First-principles data

When Ta3W2Ti (P4/mmm) is calculated with EAM (force field), the shear modulus (VRH average) is 82.95 GPa, the polycrystalline Young's modulus (Hill) is 218.6 GPa, the C$_{11}$ is 283.0 GPa, the C$_{12}$ is 161.1 GPa, the C$_{13}$ is 162.5 GPa and the C$_{33}$ is 260.3 GPa.

When ScBiSb$_2$Se$_2$Te$_4$ (Pm, No. 6) ((010) biaxial strain, ε = +0.5%) is calculated with DD-RSH-CAM, the computed VBM–CBM gap is 0.9 eV.

When SnGe2Si5 (Pmm2) is calculated with r²SCAN+SOC, the average volume per atom is 22 A^3/atom.

We ran MACE-MPA-0 (machine-learned potential) on YLu$_3$O$_8$ (Cm, No. 8) (remark: without LO-TO splitting) and found that its highest optical phonon frequency at Γ is 888 cm^-1.